Simulation summary

Crystal  Functional  Result
oxygen on the (111) face of iridium subjected to +2% strain  HSE06 (our DFT code, free layers: 2, k points: 12, layers: 4)  adsorption energy ΔE_O at θ = 1/4 ML -1.88 eV; adsorption-induced work-function shift ΔΦ at θ = 1/4 ML 0.15 eV
(11-21) GB in Ru with interstitial O at site 1 and with C and S substituting for Ru at the expanded and compressed sites, respectively  LDA (CP2K, on a learned potential's structure)  grain boundary specific resistivity 1.242 fΩ m²
As migration along Si²⁺-O-Si⁴⁺ at the Si(110)/SiO2 interface (model A, across site 32, Si-O-Si angle 157°)  HSE06 (VASP, on relaxed structures, force limit: 0.02, hybrid on mesh: True)  migration barrier E_m 1.39 eV
O2 on V(110), bare  BEEF-vdW (VASP)  O2 dissociation barrier 0.00 eV; ΔE for dissociative adsorption of O2 -9.97 eV; initial work function before O2 adsorbs 4.93 eV
As for Si in plane 3 (site 2, with 2 Ge and 2 Si as neighbours) at a contact of amorphous Ti0.50(Si,Ge)0.50 on Si0.5Ge0.5, sample 12  HSE06 (VASP, unrelaxed)  segregation energy ΔE_seg vs. bulk -0.74 eV; electron barrier height shift -1.04 eV
atomic oxygen on the Ru monolayer supported on Au(111) at a strain of -3%  the mean of r2SCAN and BEEF-vdW  adsorption energy ΔE_O at θ = 1/4 ML -3.70 eV; energy of interchanging the first and second layers of the O-covered surface 1.1 eV/atom
B hopping along Si³⁺-Si³⁺-O at a Si(001)/SiO2 interface, model B (entry 2: Si-Si 2.26 Å, Si-O-Si 125°)  HSE06 (VASP, on relaxed structures, arrangements: 8, force limit: 0.015, mesh: 3)  E_form vs. the atom in crystalline Si 4.13 eV
Ga for Ge in plane 4 (site 3, with 1 Ge and 3 Si as neighbours) at a contact of amorphous Ti0.50(Si,Ge)0.50 on Si0.5Ge0.5, sample 4  HSE06 + SOC  segregation energy ΔE_seg vs. bulk -0.54 eV; electron barrier height shift 0.549 eV
Sb-for-Si substitution at plane 4, site 3 (4-fold coordinated by Si) in a-Ni0.50Si0.50-on-Si contact sample 4  r2SCAN  volume expansion caused by the dopant 8.51 Å^3; E_res after dopant removal 0.0013 eV; absolute value of the volume change that persists after the dopant is removed 0.43 Å^3
Σ13(134) boundary in molybdenum with oxygen occupying interstice 3, the host atom at the loose site replaced by carbon and the one at the tight site removed  r2SCAN (VASP, on a learned potential's structure, cutoff ev: 450, mesh ang: 32, relaxed ang: 5, semicore: True)  mean segregation energy ΔE_seg per point defect -1.54 eV; boundary energy γ 0.97 J m-2
Se for Si in plane 3 (site 1, with 3 Ge and 1 Si as neighbours) at a contact of amorphous Ti0.33(Si,Ge)0.67 on Si0.5Ge0.5, sample 4  r2SCAN  volume expansion caused by the dopant 5.57 Å^3; E_res after dopant removal 0.0016 eV; absolute value of the volume change that persists after the dopant is removed 0.19 Å^3
substitutional S on Ge site 3 (4 Ti and 3 Si neighbors) in the amorphous Ti0.50(Si,Ge)0.50 contact film on Si0.5Ge0.5 (wide sample 3)  r2SCAN (our DFT code, on VASP's structure)  segregation energy ΔE_seg vs. bulk -2.17 eV; electron barrier height shift -0.038 eV